Calculated properties

monoclinic Ga₂Al₄N₃P₃ (Cm), -2% biaxial strain parallel to (100) by HSE → calculated lowest direct bandgap 1.101 eV, strain energy 10.05 meV per atom, average in-plane stress (σxx + σyy)/2 (tensile > 0) -5.310 GPa
hexagonal tin ditelluride (P6₃mc), -2% biaxial strain parallel to (0001) by rev-vdW-DF2 (remark: doubtful: it relaxed to a cell whose proportions differ from the given one's by over 8%) → electronic density of states near the Fermi level (within about 0.2 eV) 0.573 states/eV per atom, strain energy 4.426 meV per atom, average in-plane stress (σxx + σyy)/2 (tensile > 0) -1.123 GPa
D019 MoCo3 (P63/mmc) by r²SCAN → electronic density of states near the Fermi level (within about 0.2 eV) 0.683 states/eV per atom, spin polarization around the Fermi energy 21.23 %, maximum spin magnetic moment on a single atom 0.648 μ_B
tetragonal W₄Mo₃ (I4/mmm) by GGA-PBEsol → V/N 15.6 A^3/atom